{"compound": "GdCuO2", "space_group": "R-3m", "method": "r2SCAN+U", "largest atomic moment [μB]": 6.86, "magnetisation [T]": 0.00, "lead of parallel spins over the best other order [meV per magnetic atom]": -4}
{"compound": "pyrite-type MgTe2", "space_group": "Pa-3", "method": "HSE06", "computed least direct gap [eV]": 1.89}
{"compound": "Sr3Ga2O6", "space_group": "I4/mmm", "method": "r²SCAN", "net moment [μB/atom]": 0.00}
{"compound": "Al2SiTe", "space_group": "I-42d", "method": "HSE06", "computed least direct gap [eV]": 1.58}